According to r²SCAN, a neutral F vacancy (site 1 of 2) in RbH₄VO₂F₄ (C2/c, no. 15) (supercell size: 24 atoms, reference: pure elements) has an E_form of 5.44 eV.